Calculated properties

crystal & space group & case & method & remark & result \\
\hline
bilayer of α-In2Se3-type Ga2S3 (fourfold side down) sliding from AbBcA BcCaB to AbBcA CaAbC stacking & - & sites labeled bottom to top, uppercase for anions and lowercase for cations & r²SCAN+rVV10 & not checked against measurements & magnitude of the electrostatic potential step across a lone α-In2Se3-type Ga2S3 layer on this lattice 1.596 V; Δ(V_vac,top − V_vac,bottom) -17.7 mV; 2D ferroelectric polarization (half the magnitude of the out-of-plane dipole change per area on switching) 0.078 pC/m; interlayer binding energy (in AbBcA BcCaB stacking) 16.38 meV/Å² \\
gaseous In(NMe3)⁺ & - & singlet, cation of: (trimethylamine)indium & ωB97X-D3(BJ) & - & In Hirshfeld charge 0.62 e; Hirshfeld charge on the trimethylamine ligand 0.37 e \\
B-decorated Σ17 [001](530) symmetric tilt GB of bcc-Mo & - & interstitial, 3.46 solute atoms/nm² & PBEsol + Landauer transport & the same calculation in r2SCAN missed its lab check on pure metals' clean boundaries; the solute changed the boundary's structure; may not be converged & Δγ_GB (specific resistance change from the clean GB) -0.012 fΩ m²; ASR (area-specific resistance) 0.799 fΩ m²; R̄ 49.7 %; areal Landauer conductance 0.6223 ×10¹⁵ S/m² \\
wurtzite Al0.67Sc0.33N with Mg on 4.17% of the cation sites and O on 4.17% of the anion sites & - & zero stress, one Al30Sc16Mg2N46O2 special quasirandom structure (SQS) & LDA & the same calculation in r2SCAN+rVV10 missed its lab check & ε∞ (E ⊥ c) 5.30; ε∞ (E ∥ c) 5.61 \\
amorphous SiO2 with 4.1 OH per nm² & - & reaction O-H* + MoO2Cl2 → O-MoO2Cl* + HCl at a full inhibitor layer of pivalic acid (bound by tBuCOOH + OH* → C5H9O2* + H2O; 2.8 per nm²), less one molecule per cell,, 1.45 nm² cell, gas at 10 Pa & transition-state theory on ωB97M-V//r²SCAN+rVV10 & not checked against measurements; one patch of a glass that a learned potential made; the slab has a lower form; with estimated vibrations & Arrhenius activation energy of the surface reaction starting from the adsorbed state at 400 °C 0.76 eV; log10(k/s⁻¹) from the adsorbed state at 400 °C 7.6; lg(k_rev/s⁻¹), T = 400 °C 10.2; lg of the reactive collision probability at the surface at 400 °C -5.4 \\
clean (100) surface of TiN & - & reaction MoO2Cl2 → MoO2Cl* + Cl* at a full inhibitor layer of butylphosphonic acid (bound by BuPO3H2 → PC4H10O3* + ½ H2; 5.6 per nm²), 10 Pa gas pressure, 1.78 nm² cell & transition-state theory on rev-vdW-DF2//r²SCAN+rVV10 & not checked against measurements; from a constrained structure, not a true saddle; its electronic state is in doubt; with estimated vibrations & log10(k/s⁻¹) from the adsorbed state at 400 °C -38.2 \\
one W atom on free-standing monolayer h-BN with a six-atom hole (one ring) & - & - & r²SCAN+rVV10 & this method missed its lab check & binding energy at the most stable site, relative to the free atom (positive = bound) 6.77 eV; adsorption energy at the most stable site relative to bulk W, negative if more stable than the bulk 1.59 eV; lowest-energy-site energy with respect to an adatom on the pristine monolayer -6.43 eV \\
2H-WSe2 & P63/mmc & Sn on Se's site & DD-RSH-CAM & - & (0/1-) charge transition level above the VBM 0.67 eV; (0/1-) charge transition level below the CBM 0.84 eV; (1-/2-) charge transition level above the VBM 1.09 eV; (1-/2-) charge transition level below the CBM 0.42 eV \\
the reaction Ru(PhEt)(chd)* → Ru(cyclo[CH2CHCHCHCHCH])(PhEt)* + H* on Ru(0001) precovered with 10.1 H per nm² & - & 1.59 nm² cell, PhEt: ethylbenzene, chd: 1,3-cyclohexadiene & RPBE//rev-vdW-DF2 & the search may have missed a lower arrangement of the layer & transition-state destabilization relative to the clean surface, both energies referenced to the gas (positive = less stable) 0.58 eV \\
tetragonal perovskite lead(II) titanate & - & Ga_Pb, atoms exchanged with reservoirs of the pure elements & rev-vdW-DF2 with HSE06 band edges & not checked against measurements & energy of defect formation with the Fermi level at the gap centre 0.50 eV; favored charge state for the Fermi level at the gap center 1 e \\
m-zirconium(IV) oxide & - & C_O-Si_Zr pair, charge +2, on the O site with 3 Zr at 2.05 to 2.16 Å, atom: Si with 4 O at 1.72 to 1.86 Å and 1 C at 1.85 Å, part of the defect & PBEsol ΔSCF on r²SCAN geometries & such values missed their lab check; the frozen core may make Si's shifts 10 to 20% too large & Si 2p BE shift referenced to the silicon-on-zirconium defect with charge 0 -0.28 eV \\
Mg-doped antipolar orthorhombic Pbca Hf0.5Zr0.5O2 with 3.12% Mg on the cation sites and 1.56% charge-compensating O vacancies on the O sites & - & 0% biaxial strain relative to the polar phase's (001) plane, lowest-energy orientation for this phase, one Zr16Hf15MgO63 SQS cell & r²SCAN & not checked against measurements & shortest lattice parameter of the pseudocubic cell 5.049 Å; median of the three pseudocubic lattice parameters 5.079 Å; longest edge of the pseudocubic cell 5.258 Å \\